Computed values

Q: What does r2SCAN on r2SCAN+rVV10 geometries give for a W atom (in C4O4W; bonded to 4 C, and to 2 Ru and Al of the surface) of reacted W(CO)6 (split into C4O4W (on Al and Ru) and 2 × CO (on Ru)) on bare RuAl(110) surface (at a coverage of 1.00/nm²) (remark: other products may be lower)?
A: The Bader charge of W (ground state) is 1.23 e, the Bader charge of W (with the core hole, counting its charge) is 0.79 e and the adsorbate's gain of Bader electrons with the core hole (which overstates the charge transfer) is 1.05.

Task: estimate the LAK on r2SCAN geometries result for an O atom (bonded to 2 In and 2 Zn; 3.26 Å from the defect) at interstitial H (charge -1; as a hydroxyl; nearest metals Zn at 2.3 Å, Zn at 2.4 Å, Zn at 2.4 Å, Zn at 2.5 Å and In at 2.8 Å) in amorphous In-Zn oxide (In:Zn = 1:5) (remark: such values missed their lab check; a learned potential made the glass; it may ionize in a larger cell; metals trap two of the electrons, and in HSE06 such forms are almost never as stable as charge +1).
Answer: quadrupole coupling C_Q of ¹⁷O 2.95 MHz

Q: What does HSE06 give for an As_Si-B_Si pair in α-quartz SiO2 (lowest-energy structure taken separately for each charge) (remark: not checked against measurements)?
A: The relaxation volume (charge +1, Fermi level at the valence band top) is -23.9 Å³ and the relaxation volume (charge +1, Fermi level at the conduction band bottom) is -7.1 Å³.

Task: estimate the transition-state theory on r2SCAN+rVV10 result for the reaction [C2H5O]* + Hf(NMe2)4 → NMe2* + [C2H5O]Hf(NMe2)3 (Hf(NMe2)4 = tetrakis(dimethylamido)hafnium) at a full inhibitor layer of ethanol (bound by EtOH + OH* → C2H5O* + H2O; 5.6 per nm²) on Cu2O(100) with 5.6 bridging OH per nm² (a model of copper's native oxide) (1.43 nm² cell, gas at 10 Pa) (remark: not checked against measurements; a higher saddle may lie on the way; from a constrained structure, not a true saddle; in the adsorbed product the ligand only bridges to the surface; with estimated vibrations).
Answer: log10 of the net rate per site in s⁻¹, ignoring competing reactions (150 °C) -23.0, log10 of the net rate per site in s⁻¹, ignoring competing reactions (250 °C) -19.6 and log10 of the net rate per site in s⁻¹, ignoring competing reactions (350 °C) -17.3

Task: estimate the optB88-vdW//rev-vdW-DF2 result for the reaction SiH2Cl2* → SiH2Cl* + Cl* on W(110) (remark: not checked against measurements).
Answer: reaction energy (each species adsorbed separately) -0.77 eV

Task: estimate the RPBE//rev-vdW-DF2 result for the reaction Al(CH3CH(CH3)O)Cl2* → Al(CH3CH(CH3)O)Cl* + Cl* on Al-terminated γ-TiAl(110).
Answer: activation barrier from the adsorbed reactant 0.28 eV and energy of the transition state relative to the gas-phase reactant -1.20 eV

Q: What does ωB97M-V//ωB97X-D3(BJ) give for gaseous Sb(OH)3 (name: trihydroxoantimony)?
A: The O 2p share of the orbital emptied by vertical ionization is 48 %, the Sb 5p share of the orbital emptied by vertical ionization is 25 %, the Sb 5s share of the orbital emptied by vertical ionization is 22 % and the root-mean-square radius of the orbital emptied by vertical ionization is 1.8 Å.

Task: estimate the HSE06 result for a S_Ge center in GeSi3 (P-4m2) (atomically ordered alloy, each species in equilibrium with its pure elemental phase) (remark: not checked against measurements).
Answer: formation energy with Fermi level in mid gap 1.35 eV, most stable charge with Fermi level in mid gap 1 e, formation energy with Fermi level at valence band top (charge +2) 0.47 eV, formation energy with Fermi level at valence band top (charge +1) 0.89 eV and formation energy with Fermi level at valence band top (charge 0) 1.52 eV

Q: What does r2SCAN give for a Ga atom (bonded to 4 O; to 5 O without the defect; 3.52 Å from the defect) at an O vacancy holding one H (charge -1; as H on metal; the missing O was bonded to 3 Ga; nearest metals Ga at 1.5 Å, Ga at 1.7 Å, Ga at 2.2 Å, Ga at 2.9 Å and Ga at 3.4 Å) in amorphous Ga2O3 (a-Ga2O3) (remark: not checked against measurements; a learned potential made the glass; metals trap two of the electrons, and in HSE06 such forms are almost never as stable as charge +1; includes a lasting rearrangement of the glass; without the cell's charged background, about 0.2 eV higher per unit of positive charge; with the core hole its sign may differ)?
A: The initial-state Ga 1s binding-energy shift (relative to its element's mean in the defect-free film) is -0.22 eV and the initial-state Ga 1s binding-energy shift (relative to the same atom without the defect) is -0.24 eV.

Q: What does HSE06 give for a Si dangling bond (backed by two N and one O) with added Br near the interface of SiO2 on Si3N4 (0.7 Å into the amorphous Si3N4 from interface 2) (remark: one site in one model)?
A: The net spin moment (charge state 0) is 0.00 μB, the length of the Br atom's shortest bond, to Si (charge state 0) is 2.194 Å and the intrinsic atomic orbital (IAO) charge of the Br atom (charge state 0) is -0.18 e.

Q: What does transition-state theory on HSE06-D3(BJ)//r2SCAN+rVV10 give for the reaction O-H* + MoCl5 → O-MoCl4* + HCl at a full inhibitor layer of butanethiol (bound by BuSH + OH* → C4H9S* + H2O; 3.3 per nm²), less one molecule per cell, on amorphous HfO2 with 6.7 OH per nm² (1.19 nm² cell, gas at 10 Pa) (remark: not checked against measurements; one patch of a glass that a learned potential made; with estimated vibrations)?
A: The log10 of the reaction probability per collision (400 °C) is 0.0.

Q: What does HSE06 ΔSCF on r2SCAN geometries give for an O_i center in bixbyite In2O3 (Ia-3) (charge +2, atom: In with 5 O at 2.06 to 2.20 Å, 4.3 Å from the defect) (remark: such values missed their lab check, which had only other elements)?
A: The core-level In 3d binding-energy shift (relative to the same site in the perfect crystal) is 0.95 eV and the core-level In 3d binding-energy shift (relative to the mean over In's sites in the perfect crystal) is 0.97 eV.

Task: estimate the ωB97M-V//ωB97X-D3(BJ) result for the gas-phase ion-pair formation e⁻ + C2F5COF → C2F5⁺ + FCO⁻ (much stretched) + e⁻ (parent molecule: pentafluoropropionyl fluoride) (remark: not checked against measurements).
Answer: thermochemical threshold energy at 0 K 10.50 eV

Task: estimate the ωB97M-V/SMD//B3LYP-D4 result for the aqueous cleavage of the Sb-O bond of Sb(OH)2-OSb(OH)2 (a cluster model of the native oxide of a III-V compound of Sb) by H2O2 (keeping its O-O bond) (3 additional explicit water molecules, 1 M etchant, associative mechanism) (remark: this method missed its lab check; no saddle was found, so a constrained structure stands in for it).
Answer: Gibbs energy of the second transition state relative to the separated reactants (Sb-O breaks, 25 °C) 37.7 kJ/mol

Q: What does r2SCAN+rVV10 on rev-vdW-DF2 geometries give for an ordered monolayer of the phosphonic acid C2H7O3P (R-PO(OH)2 → RPO3H* + ½ H2, R = ethyl) on bare (0001)-oriented cobalt surface (remark: this kind of calculation missed its lab check)?
A: The packing density with the lowest energy per molecule (out of 3.17, 3.81 and 4.76) is 4.76 molecules/nm².

Task: estimate the LDA result for wurtzite GaN doped with 4.17% Gd on the cation sites (fully relaxed, single Ga46Gd2N48 SQS, single domain) (remark: not checked against measurements).
Answer: piezoelectric constant e33 0.90 C/m², piezoelectric constant e31 -0.48 C/m², piezoelectric constant e15 -0.34 C/m² and piezoelectric constant e31,f of a clamped film -0.74 C/m²